At the DFT (r2SCAN) level, Mg$_2$N$_8$Si$_5$(111) (Cc, No. 9) (remark: may be polar) shows a surface energy γ of 2.30 J m-2.

At the DFT (r2SCAN) level, B$_2$Fe$_5$Si(102) (I4/mcm, No. 140) shows a work function of 4.67 eV.

At the DFT (r2SCAN) level, V2SiO4 (Pnma) (remark: the magnetic order is undecided) shows a maximum local moment m$_{max}$ of 2.24 μB, a saturation magnetic polarisation J$_s$ of 0.00 T and a FM stabilisation energy against the most favourable competing order of -92 meV per magnetic atom.

At the RPBE level, HgCdTeSe (R3m) (remark: relaxed again to a volume 10% larger than its try's) shows a RPBE-calculated hydrogen adsorption energy ΔE_H* of 0.82 eV.

According to DFT (r2SCAN), Zr26TiO54 (Fm-3m) has a mean atomic volume of 10.9 A^3/atom.

According to DFT (r2SCAN), Rh$_3$Sb$_2$ (P$\bar{6}$m2, No. 187) has a calculated band gap of 0.00 eV.

According to DD-RSH-CAM with spin-orbit coupling, HgMgS$_4$Zn$_2$ (I$\bar{4}$2m, No. 121) has a calculated difference between the lowest direct and fundamental band gaps (E$_{dir}$ − E$_g$) in DD-RSH-CAM of 0.00 eV.

According to r²SCAN+rVV10, Cu$_2$GeSTe$_3$Zn (Cm, No. 8) has a D$_{calc}$ of 5.78 g cm⁻³, an energy above the convex hull of competing phases of 61 meV/atom, a cohesive energy per atom of 3.34 eV/atom and a N(E$_F$) of 0.01 per eV per atom.

According to r²SCAN+rVV10, GaIn$_7$P$_8$(110) (F$\bar{4}$3m, No. 216) has a surface energy γ of 0.85 J m-2.

According to DFT (r2SCAN), CdHgSSe(11$\bar{2}$0) (R3m, No. 160) has an E$_{ad}$ (intact H$_2$, r2SCAN) of -0.06 eV.

According to DFT (r2SCAN), HfNb3 (Immm) has a mean atomic volume of 19.0 A^3/atom.

According to r²SCAN+U, F$_{48}$Mn$_{23}$Sr (P1, No. 1) has a calculated fundamental gap including spin–orbit effects of 3.63 eV.

According to derived from HSE06, and from the study of self-trapping (r²SCAN, with the carrier's self-interaction removed), with any spin-orbit correction, AsO$_5$P (P2$_1$2$_1$2$_1$, No. 19) has a calculated band gap (including any spin-orbit correction) minus the self-trapped hole level depth of 2.42 eV.

According to r²SCAN+rVV10, half-Heusler RuSbZr has a mean atomic volume of 20.8 A^3/atom.

At the DFT (r2SCAN) level, N$_3$Sc$_2$Ti (Immm, No. 71) shows an elongation of the equilibrium crystal shape of 1, a flatness of the equilibrium crystal habit of 1.006, a mean specific surface energy of the Wulff polyhedron of 1.38 J m-2, a formation energy of a 5-nanometer particle of -1.957 eV/atom and a sphericity (Wulff construction) of 0.81.

According to DFT (r2SCAN), Au$_2$CsIn$_5$ (Immm, No. 71) has a ΔE$_f$ of -0.28 eV/atom.